Simulation summary

When a 5-layer stack of MoS2 in AbA BcB CaC AbA BaB stacking (sites labeled bottom to top, uppercase for anions and lowercase for cations) is calculated with r²SCAN+rVV10 (remark: not checked against measurements), the Γ-point valence band edge referenced to the upper vacuum level is -5.563 eV, the layer 1 character of the valence-band maximum (bottom layer = 1) is 1 %, the layer 2 character of the valence-band maximum (bottom layer = 1) is 12 %, the layer 3 character of the valence-band maximum (bottom layer = 1) is 35 %, the layer 4 character of the valence-band maximum (bottom layer = 1) is 41 % and the layer 5 character of the valence-band maximum (bottom layer = 1) is 11 %.
We ran r²SCAN+rVV10 on a van der Waals stack of two identically oriented H-MoTe$_2$ monolayers arranged as AbA BcB (under -4% biaxial strain, stacking listed bottom to top, anions in uppercase) (remark: not checked against measurements) and found that its valence band maximum relative to the vacuum above (at M) is -4.895 eV, its layer 1 character of the valence-band maximum (bottom layer = 1) is 37 %, its layer 2 character of the valence-band maximum (bottom layer = 1) is 63 %, its conduction band minimum at 0.58 of the way along Γ–K relative to the top vacuum level is -3.901 eV, its layer-projected weight of the conduction band minimum (CBM) on layer 1 from the bottom is 56 % and its layer-projected weight of the conduction band minimum (CBM) on layer 2 from the bottom is 44 %.
When 3R-stacked bilayer WS$_2$ (AbA BcB) (P$_⊥$ = 4 GPa, sites bottom → top, anions uppercase) is calculated with r²SCAN+rVV10 (remark: not checked against measurements), the Γ-point valence band edge referenced to the upper vacuum level is -5.332 eV, the layer 1 character of the valence-band maximum (bottom layer = 1) is 45 %, the layer 2 character of the valence-band maximum (bottom layer = 1) is 55 %, the K-point conduction-band minimum (CBM) measured from the upper-surface vacuum level is -4.138 eV, the layer-projected weight of the conduction band minimum (CBM) on layer 1 from the bottom is 100 % and the layer-projected weight of the conduction band minimum (CBM) on layer 2 from the bottom is 0.00 %.
We ran rev-vdW-DF2 on monolayer BN on a polar monolayer of CuInP2Se6 (√7×√7 on 1×1 cells, rotated by 19°, the polar layer strained to fit, the polar layer's dipole towards BN, which lies on its side with the Cu) (remark: not checked against measurements) and found that its valence band edge referenced to the upper vacuum level is -5.623 eV and its E$_{CBM}$ w.r.t. the vacuum above the top surface is -4.856 eV.
We ran PBEsol on an NbOI2-type monolayer of NbOCl2 (at -2% strain along the halogen-bridged axis with the other axis held, relaxed from a polar start) (remark: not checked against measurements) and found that its valence band edge referenced to the upper vacuum level is -5.865 eV and its E$_{CBM}$ w.r.t. the vacuum above the top surface is -5.140 eV.
We ran HSE06 on r²SCAN+rVV10 geometries on a 3-layer stack of GaSe in AbbA BccB AbbA stacking (sites lettered from the bottom, anions in capitals) (remark: not checked against measurements) and found that its valence band maximum at 0.12 of the way from Γ to M relative to the upper vacuum level is -5.805 eV, its layer 1 character of the valence-band maximum (bottom layer = 1) is 24 %, its layer 2 character of the valence-band maximum (bottom layer = 1) is 51 %, its layer 3 character of the valence-band maximum (bottom layer = 1) is 24 %, its CBM at Γ vs. vacuum (top surface) is -3.566 eV and its layer-projected weight of the conduction band minimum (CBM) on layer 1 from the bottom is 29 %.
We ran r²SCAN+rVV10 on an α-In$_2$Se$_3$/α-In$_2$Se$_3$ bilayer (top layer fourfold side up, bottom layer fourfold side down, stacking AbBcA BaCcB) (sites labeled bottom to top, uppercase for anions and lowercase for cations) (remark: not checked against measurements; a layer's own planes slip at some shifts, so it may keep its form only by symmetry) and found that its valence band maximum at 0.30 of the way from Γ to M relative to the upper vacuum level is -5.288 eV, its layer 1 character of the valence-band maximum (bottom layer = 1) is 56 %, its layer 2 character of the valence-band maximum (bottom layer = 1) is 44 %, its CBM at Γ vs. vacuum (top surface) is -4.268 eV, its layer-projected weight of the conduction band minimum (CBM) on layer 1 from the bottom is 49 % and its layer-projected weight of the conduction band minimum (CBM) on layer 2 from the bottom is 51 %.
We ran optB86b-vdW on a 3-layer stack of BN in Ab Ba Ab stacking (sites lettered from the bottom, anions in capitals) (remark: not checked against measurements) and found that its valence band edge referenced to the upper vacuum level is -5.993 eV and its E$_{CBM}$ w.r.t. the vacuum above the top surface is -1.672 eV.
We ran optB86b-vdW on 3R-stacked bilayer MoSe$_2$ (AbA BcB) (P$_⊥$ = 4 GPa, sites bottom → top, anions uppercase) (remark: not checked against measurements) and found that its valence band edge referenced to the upper vacuum level is -5.059 eV and its E$_{CBM}$ w.r.t. the vacuum above the top surface is -4.170 eV.
When SnS-structured monolayer SnTe (under -2% biaxial strain, relaxed from a polar initial structure) is calculated with r²SCAN+rVV10 (remark: not checked against measurements), the valence band maximum relative to the vacuum above (at 0.80 of the way from Γ to X) is -3.883 eV and the conduction band minimum at 0.83 of the way along Γ–Y relative to the top vacuum level is -3.302 eV.
We ran PBEsol with spin-orbit coupling on an α-In2Se3-type monolayer of Ga2S3 (at +2% biaxial strain, relaxed from a polar start, fourfold metal below and sixfold above) (remark: not checked against measurements) and found that its valence band maximum at 0.36 of the way from Γ to M relative to the upper vacuum level is -6.905 eV and its CBM at Γ vs. vacuum (top surface) is -5.339 eV.
When a CuInP2S6-type monolayer of CuInP2S6 (at +2% biaxial strain, relaxed from a polar start, dipole pointing up) is calculated with LDA (remark: not checked against measurements), the valence band edge referenced to the upper vacuum level is -6.104 eV and the E$_{CBM}$ w.r.t. the vacuum above the top surface is -4.495 eV.
When a parallel bilayer of PtSe2 in AbC BcA stacking (sites lettered from the bottom, anions in capitals) is calculated with rev-vdW-DF2 with spin-orbit coupling (remark: not checked against measurements), the valence band edge vs. the vacuum level above the top surface (at 0.24 of the way along Γ→K) is -5.380 eV, the layer 1 character of the valence-band maximum (bottom layer = 1) is 50 %, the layer 2 character of the valence-band maximum (bottom layer = 1) is 50 %, the conduction band edge position E$_c$ relative to the upper vacuum level, at 0.50 of the way from the zone center to M is -4.743 eV, the layer-projected weight of the conduction band minimum (CBM) on layer 1 from the bottom is 50 % and the layer-projected weight of the conduction band minimum (CBM) on layer 2 from the bottom is 50 %.
We ran optB86b-vdW on an antiparallel bilayer of WSi2N4 on MoSi2N4 in AbBcBbA CbBaBbC stacking (anion positions in capital letters, lowest plane first, strained to remove the lattice mismatch) (remark: not checked against measurements) and found that its valence band edge referenced to the upper vacuum level is -5.325 eV and its E$_{CBM}$ w.r.t. the vacuum above the top surface is -3.801 eV.
We ran r²SCAN+rVV10 on a two-layer vdW heterostructure stacked AbA CbC with MoSe$_2$ beneath MoSSe (Se-Mo-S from the bottom) (anion positions in capital letters, lowest plane first, strained to remove the lattice mismatch) (remark: not checked against measurements) and found that its Γ-point valence band edge referenced to the upper vacuum level is -6.056 eV, its layer 1 character of the valence-band maximum (bottom layer = 1) is 19 %, its layer 2 character of the valence-band maximum (bottom layer = 1) is 81 %, its K-point conduction-band minimum (CBM) measured from the upper-surface vacuum level is -4.725 eV, its layer-projected weight of the conduction band minimum (CBM) on layer 1 from the bottom is 0.00 % and its layer-projected weight of the conduction band minimum (CBM) on layer 2 from the bottom is 100 %.
We ran optB86b-vdW on a 5-layer stack of WSe2 in AbA BcB CaC BcB AbA stacking (sites labeled bottom to top, uppercase for anions and lowercase for cations) (remark: not checked against measurements) and found that its valence band edge referenced to the upper vacuum level is -4.980 eV and its E$_{CBM}$ w.r.t. the vacuum above the top surface is -3.899 eV.